Calculated properties

a mean-field microkinetic model on RPBE//rev-vdW-DF2 (worse than guessing on published processes) run on thermal ALD of molybdenum films on Mo(110) from MoOCl₃, with SiH(CH₃)₃ as the second reactant, doses: 10 Pa for 2 s then 100 Pa for 10 s, with 5 s purges (remark: this model missed its lab check; saturation is unsure, as dense layers rebuild the surface; no growth of Mo; that may be false, as this functional puts deposition too far uphill) finished: net Mo GPC at 100 °C = 0.00 atoms/nm²